DFT results

Q: What does DFT-r2SCAN give for ZrO2 + 3.12 at.% Ca (cation basis), orthorhombic Pbca, antipolar, with 1.56% of O sites empty to balance the dopant charge (εxx = εyy = -3% referred to the polar phase's (001) plane, this phase's own lowest-energy orientation, one SQS realization, Zr31CaO63) (remark: not checked against measurements)?
A: The relative energy with respect to the ferroelectric Pca2_1 film is -78.8 meV per formula unit.

Task: estimate the DFT-r2SCAN result for HfO2, o-phase, Pbca, antipolar (in-plane lattice fixed to the polar phase's (001) plane at -2% biaxial strain, most stable orientation of this phase) (remark: not checked against measurements).
Answer: relative energy with respect to the ferroelectric Pca2_1 film -45.3 meV per formula unit

Task: estimate the DFT (LDA) result for Y+Nb co-substituted ZrO2 with the tetragonal P42/nmc structure (cation-site fractions: 6.25% Y, 6.25% Nb) (εxx = εyy = -2% referred to the polar phase's (001) plane, this phase's own lowest-energy orientation, one SQS realization, Zr28Y2Nb2O64) (remark: the same calculation in r2SCAN+rVV10 missed its lab check).
Answer: relative energy with respect to the ferroelectric Pca2_1 film -18.9 meV per formula unit

Q: What does r2SCAN+rVV10 give for antipolar orthorhombic (Pbca) HfO2 with Ce on 6.25% of the cation sites (clamped to the polar phase's (111) plane at -3% biaxial strain, in its own lowest orientation, one quasi-random Hf30Ce2O64 cell) (remark: not checked against measurements)?
A: The relative energy with respect to the ferroelectric Pca2_1 film is -17.3 meV per formula unit.

Task: estimate the DFT (LDA) result for antipolar orthorhombic (Pbca) Hf0.5Zr0.5O2 with Al on 6.25% of the cation sites and compensating vacancies on 1.56% of the O sites (clamped to the polar phase's (001) plane at +2% biaxial strain, in its own lowest orientation, one quasi-random Hf15Zr15Al2O63 cell) (remark: not checked against measurements).
Answer: relative energy with respect to the ferroelectric Pca2_1 film -8.8 meV per formula unit

Task: estimate the HSE06 on r2SCAN+rVV10 geometries result for the P21/c monoclinic phase of ZrO2 with Ce dopants occupying 6.25% of cation sites (εxx = εyy = -1% referred to the polar phase's (001) plane, this phase's own lowest-energy orientation, one SQS realization, Zr30Ce2O64) (remark: not checked against measurements).
Answer: relative energy with respect to the ferroelectric Pca2_1 film -37.7 meV per formula unit

Q: What does DFT (LDA) give for Sc-doped tetragonal (P42/nmc) ZrO2 with Sc on 6.25% of cation sites and compensating vacancies on 1.56% of O sites (εxx = εyy = +3% referred to the polar phase's (111) plane, this phase's own lowest-energy orientation, one SQS realization, Zr30Sc2O63) (remark: the same calculation in r2SCAN+rVV10 missed its lab check; the polar phase is strongly distorted; the tetragonal cell is distorted, and is tetragonal only on average)?
A: The relative energy with respect to the ferroelectric Pca2_1 film is -18.2 meV per formula unit.

Task: estimate the DFT-r2SCAN result for the tetragonal polymorph of ZrO2 (P42/nmc) (in-plane lattice fixed to the polar phase's (001) plane at 0% biaxial strain, most stable orientation of this phase) (remark: the same calculation in r2SCAN+rVV10 missed its lab check).
Answer: relative energy with respect to the ferroelectric Pca2_1 film 34.5 meV per formula unit

Q: What does r2SCAN+rVV10 give for antipolar Pbca-Hf0.5Zr0.5O2 with 6.25% of the host cations replaced by cerium (εxx = εyy = +2% referred to the polar phase's (001) plane, this phase's own lowest-energy orientation, one SQS realization, Hf15Zr15Ce2O64) (remark: not checked against measurements)?
A: The relative energy with respect to the ferroelectric Pca2_1 film is -17.7 meV per formula unit.

Q: What does DFT-PBEsol give for monoclinic (P21/c) ZrO2 with Si on 6.25% of the cation sites (clamped to the polar phase's (111) plane at +1% biaxial strain, in its own lowest orientation, one quasi-random Zr30Si2O64 cell) (remark: not checked against measurements; the polar phase is strongly distorted; the monoclinic phase is strongly distorted)?
A: The relative energy with respect to the ferroelectric Pca2_1 film is 48.8 meV per formula unit.

Task: estimate the DFT-r2SCAN result for magnesium-doped Hf0.5Zr0.5O2 in the polar Pca2_1 phase, Mg on 3.12% of cation sites with compensating V_O on 1.56% of O sites (εxx = εyy = -1% referred to the polar phase's (001) plane, this phase's own lowest-energy orientation, one SQS realization, Zr16Hf15MgO63) (remark: not checked against measurements).
Answer: relative energy with respect to the ferroelectric Pca2_1 film 0.0 meV per formula unit

Q: What does DFT (LDA) give for calcium-doped Hf0.5Zr0.5O2 in the polar Pca2_1 phase, Ca on 3.12% of cation sites with compensating V_O on 1.56% of O sites (εxx = εyy = +1% referred to the polar phase's (111) plane, this phase's own lowest-energy orientation, one SQS realization, Zr16Hf15CaO63) (remark: not checked against measurements)?
A: The relative energy with respect to the ferroelectric Pca2_1 film is 0.0 meV per formula unit.